Compound & Symmetry & Case & Theory & Remark & Result \\
\hline
α-cristobalite SiO2(101) with 4.9 single silanols per nm² & - & band of the symmetric In-C stretch of CH3 bonded to In (one mode per cell) at the reacting site after the step O-SiMe3* + InMe3 → O-InMe2* + SiMe4 (earlier: SiMe3(NMe2) binds at O-H and loses NMe2 as HNMe2), 1.6 nm² cell & rev-vdW-DF2 & such values missed their lab check in r2SCAN+rVV10; the product may have lower forms; less sure, as it couples to atoms that were held & harmonic wavenumber 463 cm-1 \\
otherwise H-passivated (110) surface of Si & - & band of the Si-H stretch of SiH bonded to three Si (2 modes per cell) at the reacting site after the step SiHCl3(g) → SiHCl2* + Cl* (at two bonded surface atoms (bare Ge and bare Ge)), slab model with a cell area of 1.3 nm² & rev-vdW-DF2 & the product may have lower forms & harmonic wavenumber (intensity-weighted mean) 2111 cm-1 \\
clean (0001) surface of ruthenium & - & band of the skeletal bend at CH bonded to two C and Ru (mixed with the bend of CH bonded to two C and Ru; the highest in wavenumber of 4 such; 2 modes per cell) at the reacting site after the step RuCp2 → C10H9Ru* + H* (RuCp2 dissociates at a C-H bond of a ring), slab model with a cell area of 1.0 nm² & GGA-PBEsol & such values missed their lab check in r2SCAN+rVV10; the product may have lower forms & harmonic wavenumber (intensity-weighted mean) 812 cm-1 \\
bare Mo(110) & - & band of the antisymmetric deformation of CH3 bonded to N (the higher in wavenumber of 2 such; 2 modes per cell) at the reacting site before the step NMe2* + H* → HNMe2 (earlier: HNMe2 dissociates at a bond to H), 1.1 nm² cell & GGA-PBEsol & such values missed their lab check in r2SCAN+rVV10 & harmonic wavenumber (intensity-weighted mean) 1408 cm-1 \\
amorphous InGaZnO4 with 6.9 OH per nm² & - & band of the bend of OH bonded to Ga and In (the highest in wavenumber of 3 such; 2 modes per cell) at the reacting site after the step O-H* + MoO2Cl2 → O-MoO2Cl* + HCl, 1.2 nm² cell & GGA-PBEsol & such values missed their lab check in r2SCAN+rVV10; one small patch, and a learned potential made the glass; the product may have lower forms & harmonic wavenumber (intensity-weighted mean) 1113 cm-1 \\
NH$_{2}$/NH-terminated β-Si$_{3}$N$_{4}$(0001) (6.0 NH$_{2}$ nm⁻², 6.0 NH nm⁻²) & - & band of the N-H stretch of weakly hydrogen-bonded NH bonded to two Si (3 modes per cell) at the reacting site before the step N-H* + HfBr4 → N-HfBr3* + HBr, slab model with a cell area of 1.5 nm² & r2SCAN+rVV10 & such values missed their lab check in r2SCAN+rVV10 & harmonic wavenumber (intensity-weighted mean) 3394 cm-1; harmonic wavenumber with D in place of H 2479 cm-1 \\
cubic GaAs & - & N-Ga pair (N$_{\mathrm{As}}$–Ga$_{\mathrm{As}}$), charge -1, Cs symmetry, local vibrational mode: the highest of 3 & PBEsol at r2SCAN's lattice & the cell may be too small & harmonic wavenumber (64-site cell, one k-point) 478 cm-1 \\
α-Al$_{2}$O$_{3}$(0001) (hydroxylated, bridging OH: 15.3 nm⁻²) & - & loss peak (mostly the antisymmetric C-H stretch of CH3 bonded to Si) in the infrared difference spectrum (after less before, reacting groups only, field normal to the surface, 20 cm-1 line width) of the step O-SiMe3* + Al2Me6 → O-Al2Me5* + SiMe4 (earlier: SiMe3(NMe2) binds at O-H and loses NMe2 as HNMe2), slab model with a cell area of 1.4 nm² & r2SCAN+rVV10 & such values missed their lab check in r2SCAN+rVV10; the product may have lower forms & harmonic wavenumber 3081 cm-1 \\
MgO & Fm-3m & B on Mg's site next to B on Mg's site, charge -1, C2v symmetry, local vibrational mode: the highest of 5, shared by the defect's B and B & RPBE at r2SCAN's lattice & its lab check passed, but had no case like this & harmonic wavenumber 1413 cm-1 \\
hydroxylated m-HfO$_{2}$($\bar{1}$11) with 2.3 terminal and 2.3 bridging OH groups per nm² & - & band of the Hf-O stretch of OH bonded to Hf (mixed with the torsion of OH bonded to Hf; 3 modes per cell) at the reacting site before the step O-H* + HfI4 → O-HfI3* + HI, slab model with a cell area of 1.3 nm² & rev-vdW-DF2 & such values missed their lab check in r2SCAN+rVV10; less sure, as it couples to atoms that were held & harmonic wavenumber (intensity-weighted mean) 517 cm-1 \\
monoclinic ZrO$_{2}$ & - & Ti-N pair (Ti$_{\mathrm{Zr}}$–N$_{\mathrm{O}}$), charge +2, at a 3-fold site of O, C1 symmetry, local vibrational mode: the only one, mainly a stretch of O-N & RPBE at r2SCAN's lattice & its lab check passed, but had no case like this & harmonic wavenumber 999 cm-1 \\
C-type Y$_{2}$O$_{3}$ & - & Zr-Si pair (Zr$_{\mathrm{Y}}$–Si$_{\mathrm{Y}}$), charge -1, C1 symmetry, local vibrational mode: the highest of 2 found about its light atoms, mainly a stretch of O-Si & r²SCAN & its lab check passed, but had no case like this & harmonic wavenumber 754 cm-1; harmonic wavenumber (³⁰Si in place of ²⁸Si at the defect's Si) 748 cm-1; harmonic wavenumber (¹⁸O in place of ¹⁶O at an O 1.71 Å from the defect's Si) 729 cm-1 \\